[hybrid DFT (HSE06)] calcite-type InBO3: HSE06 conduction-band complexity factor = 1, HSE06 electron effective mass along the lightest direction = 0.40 m_e, HSE06 electron effective mass along the heaviest direction = 0.64 m_e, assured HSE06 conduction-band complexity factor = 1, assured conduction-band density of states effective mass at the HSE06 level = 0.46 m_e, smallest HSE06 direct gap between the first and second conduction bands near the band edge (up to 5 eV) = 3.44 eV
[DFT (r2SCAN)] hexagonal Be3Ga2Si6O18 in P6/mcc, hexagonal: V/N = 12.0 Å3/atom